formula; space group; system; functional; magnetocrystalline anisotropy energy density (positive for an easy axis) [MJ/m³]; orbital magnetic moment of the most magnetic element [μ_B]; VRH Poisson's ratio; longitudinal wave velocity of the polycrystalline aggregate [km/s]; speed of sound (shear waves, polycrystal) [km/s]; Debye temperature (elastic) [K]
Co4Fe2AlGa; Pmmn; 2 + 2 superlattice; LDA; 0.004; 0.052; 0.304; 6.585; 3.494; 526.4